DFT results

Task: estimate the r²SCAN result for the 119Sn Mössbauer spectrum of CaPt₄Sn (F4̄3m).
Answer: isomeric shift of Sn referred to CaSnO₃ or SnO₂ 2.66 mm/s and Sn quadrupole splitting 0.00 mm/s

Q: What does r²SCAN give for the 119Sn Mössbauer spectrum of Cu2TiSn (Pmmn)?
A: The isomeric shift of Sn referred to CaSnO₃ or SnO₂ is 1.54 mm/s, the Sn quadrupole splitting is -1.03 mm/s, the electric field gradient V_zz at Sn is 11.6 ×10²¹ V/m² and the quadrupole asymmetry parameter for tin is 0.69.

Task: estimate the r²SCAN result for the 119Sn Mössbauer spectrum of ScHf2Sn2 (P4/mbm).
Answer: isomeric shift of Sn referred to CaSnO₃ or SnO₂ 1.69 mm/s, Sn quadrupole splitting -0.69 mm/s, electric field gradient V_zz at Sn 8.29 ×10²¹ V/m² and quadrupole asymmetry parameter for tin 0.15

Q: What does r²SCAN give for the 119Sn Mössbauer spectrum of BiCuSnS₄ (Imma)?
A: The isomeric shift of Sn referred to CaSnO₃ or SnO₂ is 1.45 mm/s, the Sn quadrupole splitting is 0.45 mm/s, the electric field gradient V_zz at Sn is -5.40 ×10²¹ V/m² and the quadrupole asymmetry parameter for tin is 0.30.

Q: What does r²SCAN give for the 119Sn Mössbauer spectrum of Cs2Sn(IO3)6 (R-3)?
A: The isomeric shift of Sn referred to CaSnO₃ or SnO₂ is -0.03 mm/s, the Sn quadrupole splitting is 0.08 mm/s, the electric field gradient V_zz at Sn is -0.92 ×10²¹ V/m² and the quadrupole asymmetry parameter for tin is 0.00.

Task: estimate the r²SCAN result for the 119Sn Mössbauer spectrum of Tl₂Cr₂SnS₆ (P3̄1m).
Answer: isomeric shift of Sn referred to CaSnO₃ or SnO₂ 1.27 mm/s, Sn quadrupole splitting -0.21 mm/s, electric field gradient V_zz at Sn 2.50 ×10²¹ V/m² and quadrupole asymmetry parameter for tin 0.24

Task: estimate the r2SCAN+rVV10 result for the 119Sn Mössbauer spectrum of RbLiSnS₂ (C2/m).
Answer: isomeric shift of Sn referred to CaSnO₃ or SnO₂ 2.76 mm/s, Sn quadrupole splitting 1.53 mm/s, electric field gradient V_zz at Sn -18.2 ×10²¹ V/m² and quadrupole asymmetry parameter for tin 0.26

Q: What does r²SCAN give for the 119Sn Mössbauer spectrum of Ba2Pd6SnB (R-3m)?
A: The isomeric shift of Sn referred to CaSnO₃ or SnO₂ is 1.70 mm/s, the Sn quadrupole splitting is 1.56 mm/s, the electric field gradient V_zz at Sn is -18.8 ×10²¹ V/m² and the quadrupole asymmetry parameter for tin is 0.00.

Task: estimate the r2SCAN+rVV10 result for the 119Sn Mössbauer spectrum of Ca₅SnCl₁₂ (C2/m).
Answer: isomeric shift of Sn referred to CaSnO₃ or SnO₂ 4.39 mm/s, Sn quadrupole splitting -0.33 mm/s, electric field gradient V_zz at Sn 3.93 ×10²¹ V/m² and quadrupole asymmetry parameter for tin 0.00

Q: What does r²SCAN give for the 119Sn Mössbauer spectrum of LaPtSnSi (P21/m)?
A: The isomeric shift of Sn referred to CaSnO₃ or SnO₂ is 1.92 mm/s, the Sn quadrupole splitting is 0.79 mm/s, the electric field gradient V_zz at Sn is -9.11 ×10²¹ V/m² and the quadrupole asymmetry parameter for tin is 0.53.

Q: What does r²SCAN give for the 119Sn Mössbauer spectrum of Mg₆CoSn₂ (P6̄2m)?
A: The isomeric shift of Sn referred to CaSnO₃ or SnO₂ is 2.14 mm/s, the Sn quadrupole splitting is -1.79 mm/s, the electric field gradient V_zz at Sn is 21.6 ×10²¹ V/m² and the quadrupole asymmetry parameter for tin is 0.00.

Task: estimate the r2SCAN+rVV10 result for the 119Sn Mössbauer spectrum of Ba2Ag4SnSb3 (P-4m2).
Answer: isomeric shift of Sn referred to CaSnO₃ or SnO₂ 2.51 mm/s, Sn quadrupole splitting 2.23 mm/s, electric field gradient V_zz at Sn -26.9 ×10²¹ V/m² and quadrupole asymmetry parameter for tin 0.00

Task: estimate the r²SCAN result for the 119Sn Mössbauer spectrum of BaSrSn (Pnma).
Answer: isomeric shift of Sn referred to CaSnO₃ or SnO₂ 1.84 mm/s, Sn quadrupole splitting 0.14 mm/s, electric field gradient V_zz at Sn -1.52 ×10²¹ V/m² and quadrupole asymmetry parameter for tin 0.90

Q: What does r²SCAN give for the 119Sn Mössbauer spectrum of AuSn (Fm3̄m)?
A: The isomeric shift of Sn referred to CaSnO₃ or SnO₂ is 2.40 mm/s and the Sn quadrupole splitting is 0.00 mm/s.

Task: estimate the r2SCAN+rVV10 result for the 119Sn Mössbauer spectrum of LiSnAsF6 (P3).
Answer: isomeric shift of Sn referred to CaSnO₃ or SnO₂ 3.47 mm/s, Sn quadrupole splitting 2.04 mm/s, electric field gradient V_zz at Sn -24.6 ×10²¹ V/m² and quadrupole asymmetry parameter for tin 0.00

Q: What does r2SCAN+rVV10 give for the 119Sn Mössbauer spectrum of In₃Sn₃Se₈ (R3̄m)?
A: The isomeric shift of Sn referred to CaSnO₃ or SnO₂ is 3.46 mm/s, the Sn quadrupole splitting is -0.20 mm/s, the electric field gradient V_zz at Sn is 2.30 ×10²¹ V/m² and the quadrupole asymmetry parameter for tin is 0.57.

Q: What does r²SCAN give for the 119Sn Mössbauer spectrum of Hf3Zr3Sn2 (Pmmm)?
A: The isomeric shift of Sn referred to CaSnO₃ or SnO₂ is 1.41 mm/s, the Sn quadrupole splitting is 0.11 mm/s, the electric field gradient V_zz at Sn is -1.17 ×10²¹ V/m² and the quadrupole asymmetry parameter for tin is 0.93.

Task: estimate the r²SCAN result for the 119Sn Mössbauer spectrum of LaCu₂GaSn (P4/nmm).
Answer: isomeric shift of Sn referred to CaSnO₃ or SnO₂ 1.76 mm/s, Sn quadrupole splitting -0.42 mm/s, electric field gradient V_zz at Sn 5.02 ×10²¹ V/m² and quadrupole asymmetry parameter for tin 0.00

Task: estimate the r²SCAN result for the 119Sn Mössbauer spectrum of Ba₂Rh₂Sn₂N (C2/m).
Answer: isomeric shift of Sn referred to CaSnO₃ or SnO₂ 1.95 mm/s, Sn quadrupole splitting -1.03 mm/s, electric field gradient V_zz at Sn 11.0 ×10²¹ V/m² and quadrupole asymmetry parameter for tin 0.93

Q: What does r²SCAN give for the 119Sn Mössbauer spectrum of Au3GaSn2 (I4/mmm)?
A: The isomeric shift of Sn referred to CaSnO₃ or SnO₂ is 2.38 mm/s, the Sn quadrupole splitting is 0.05 mm/s, the electric field gradient V_zz at Sn is -0.60 ×10²¹ V/m² and the quadrupole asymmetry parameter for tin is 0.00.

Q: What does r²SCAN give for the 119Sn Mössbauer spectrum of Ba₂AgAu₆Sn (C2/m)?
A: The isomeric shift of Sn referred to CaSnO₃ or SnO₂ is 1.92 mm/s, the Sn quadrupole splitting is 0.77 mm/s, the electric field gradient V_zz at Sn is -9.16 ×10²¹ V/m² and the quadrupole asymmetry parameter for tin is 0.21.

Q: What does r²SCAN give for the 119Sn Mössbauer spectrum of Ta₅Nb₄Sn₂ (P1̄)?
A: The isomeric shift of Sn referred to CaSnO₃ or SnO₂ is 1.73 mm/s, the Sn quadrupole splitting is -1.39 mm/s, the electric field gradient V_zz at Sn is 15.8 ×10²¹ V/m² and the quadrupole asymmetry parameter for tin is 0.61.

Task: estimate the r2SCAN+rVV10 result for the 119Sn Mössbauer spectrum of BaSnBi (Immm).
Answer: isomeric shift of Sn referred to CaSnO₃ or SnO₂ 2.45 mm/s, Sn quadrupole splitting 0.90 mm/s, electric field gradient V_zz at Sn -9.79 ×10²¹ V/m² and quadrupole asymmetry parameter for tin 0.81

Task: estimate the r²SCAN result for the 119Sn Mössbauer spectrum of Ba₆Au₅Sn (Immm).
Answer: isomeric shift of Sn referred to CaSnO₃ or SnO₂ 2.13 mm/s, Sn quadrupole splitting -0.63 mm/s, electric field gradient V_zz at Sn 6.72 ×10²¹ V/m² and quadrupole asymmetry parameter for tin 0.90

Q: What does r²SCAN give for the 119Sn Mössbauer spectrum of Y3SnCN (P-3m1)?
A: The isomeric shift of Sn referred to CaSnO₃ or SnO₂ is 2.28 mm/s, the Sn quadrupole splitting is 3.35 mm/s, the electric field gradient V_zz at Sn is -40.4 ×10²¹ V/m² and the quadrupole asymmetry parameter for tin is 0.00.

Task: estimate the r²SCAN result for the 119Sn Mössbauer spectrum of CaYNi₄Sn₂ (P6̄m2).
Answer: isomeric shift of Sn referred to CaSnO₃ or SnO₂ 1.51 mm/s, Sn quadrupole splitting -1.63 mm/s, electric field gradient V_zz at Sn 19.7 ×10²¹ V/m² and quadrupole asymmetry parameter for tin 0.00

Q: What does r²SCAN give for the 119Sn Mössbauer spectrum of HfTcRhSn (F4̄3m)?
A: The isomeric shift of Sn referred to CaSnO₃ or SnO₂ is 1.23 mm/s and the Sn quadrupole splitting is 0.00 mm/s.

Q: What does r2SCAN+rVV10 give for the 119Sn Mössbauer spectrum of Y4SnBi2 (I-42d)?
A: The isomeric shift of Sn referred to CaSnO₃ or SnO₂ is 1.80 mm/s, the Sn quadrupole splitting is -0.52 mm/s, the electric field gradient V_zz at Sn is 6.31 ×10²¹ V/m² and the quadrupole asymmetry parameter for tin is 0.00.

Q: What does r2SCAN+rVV10 give for the 119Sn Mössbauer spectrum of Cu₂MnSnTe₃S (Cm)?
A: The isomeric shift of Sn referred to CaSnO₃ or SnO₂ is 2.03 mm/s, the Sn quadrupole splitting is -0.39 mm/s, the electric field gradient V_zz at Sn is 4.72 ×10²¹ V/m² and the quadrupole asymmetry parameter for tin is 0.23.

Q: What does r2SCAN+rVV10 give for the 119Sn Mössbauer spectrum of Ca₃SnCl₈ (R3̄m)?
A: The isomeric shift of Sn referred to CaSnO₃ or SnO₂ is 4.39 mm/s, the Sn quadrupole splitting is -0.38 mm/s, the electric field gradient V_zz at Sn is 4.57 ×10²¹ V/m² and the quadrupole asymmetry parameter for tin is 0.00.

Q: What does r2SCAN+rVV10 give for the 119Sn Mössbauer spectrum of RbLiSnSe₂ (C2/m)?
A: The isomeric shift of Sn referred to CaSnO₃ or SnO₂ is 2.87 mm/s, the Sn quadrupole splitting is 1.05 mm/s, the electric field gradient V_zz at Sn is -12.4 ×10²¹ V/m² and the quadrupole asymmetry parameter for tin is 0.34.

Task: estimate the r²SCAN result for the 119Sn Mössbauer spectrum of Sr₆Sn₂Ge (P6̄2m).
Answer: isomeric shift of Sn referred to CaSnO₃ or SnO₂ 1.84 mm/s, Sn quadrupole splitting -0.31 mm/s, electric field gradient V_zz at Sn 3.72 ×10²¹ V/m² and quadrupole asymmetry parameter for tin 0.00